Crystal & Space group & Case & Method & Remark & Principal ²⁷Al hyperfine coupling of smallest magnitude [MHz] & ²⁷Al principal hyperfine constant A_ii (middle in magnitude) [MHz] & ²⁷Al principal hyperfine constant A_ii (largest in magnitude) [MHz] \\
\hline
wurtzite AlN & P63mc & C on N's site next to Ca on Al's site, charge +1, spin 1/2, about Cs symmetry, nucleus: Al with 3 N at 1.87 Å and 1 C at 1.97 Å, 3.3 Å from the atom with the most spin & DFT-HSE06 & this charge is never the stable one; the isotropic part lacks core polarization & 3.29 & 6.17 & 8.22 \\
α-aluminum(III) oxide & - & tantalum on the aluminum site (TaAl), charge 0, spin 1, about C3 symmetry, nucleus: Al with 6 O at 1.84 to 1.97 Å, 2.85 Å from the atom with the most spin, mean of 3 alike & DFT-HSE06 & the isotropic part lacks core polarization & 0.27 & 0.36 & 2.39 \\